According to GGA-PBEsol, intermetallic CoNiSn (space group F4̄3m) (remark: not the ground state) has a lowest zone-centre optic mode frequency (negative when imaginary) of 163.6 cm-1.
According to GGA-PBEsol, KAgC₂N₂ (space group R3̄m) has a lowest zone-centre optic mode frequency (negative when imaginary) of 51.98 cm-1, a photon energy at which the absorption coefficient reaches 10 μm⁻¹ of 3.528 eV, a 589 nm reflectivity of 7.492 %, a n at 589 nm of 1.754, an optical extinction coefficient at a wavelength of 589 nm of 0.000 and a n at 193 nm of 1.933. In experiments on KAgC2N2 (P-31c), the refractive index is 1.63 (at 589 nm, along c, 298 K).
At the MACE-MPA-0 (machine-learned potential) level, Y₂Zr₂Se₃S₃ (space group Pm) shows a lowest zone-centre optic mode frequency (negative when imaginary) of 66.54 cm-1.
According to rVV10, C₁₀H₉IN₂O (space group P1̄) has a lowest zone-centre optic mode frequency (negative when imaginary) of 31.24 cm-1.
According to SevenNet-l3i5 (machine-learned potential), LiAgHgSiS4 (space group Pc) has a lowest zone-centre optic mode frequency (negative when imaginary) of 31.88 cm-1.
At the GGA-PBEsol level, intermetallic MoPt₄ (space group R3̄m) shows a lowest zone-centre optic mode frequency (negative when imaginary) of 43.38 cm-1.
According to HSE, PbSi₈C (space group R3m) has a lowest zone-centre optic mode frequency (negative when imaginary) of 44.77 cm-1.
According to HSE12s, intermetallic ScAgAlSn (space group Pmmm) has a lowest zone-centre optic mode frequency (negative when imaginary) of 66.53 cm-1.
At the PET-OMat-S (machine-learned potential) level, NpPt (space group Cmcm) (+3% biaxial strain in the (001) plane) shows a lowest zone-centre optic mode frequency (negative when imaginary) of 48.34 cm-1.
According to SevenNet-0 (machine-learned potential), Sr4PbSeI2 (space group P2/m) (remark: doubtful: it relaxed to a cell whose proportions differ from the given one's by over 8%) has a lowest zone-centre optic mode frequency (negative when imaginary) of 22.53 cm-1.
At the MACE-MPA-0 (machine-learned potential) level, Pt₅Co₂SiGe₃ (space group P3m1) shows a lowest zone-centre optic mode frequency (negative when imaginary) of -30.13 cm-1.
At the r²SCAN level, LaZrSbO6 (space group P312) shows a lowest zone-centre optic mode frequency (negative when imaginary) of 97.28 cm-1.